{"compound": "clean monoclinic HfO2(001)", "system": "ordered monolayer of the carboxylic acid C11H5F17O2 (R-COOH → RCOO* + H*, R = 1H,1H,2H,2H-perfluorodecyl, H* on a surface anion), molecules packed at 3.79 per nm², 1 to a cell", "method": "r2SCAN+rVV10 on rev-vdW-DF2 geometries", "remark": "this kind of calculation missed its lab check; such changes were mostly too negative; includes a rearrangement of the surface", "coating-induced vacuum level shift without band bending [eV]": -0.05}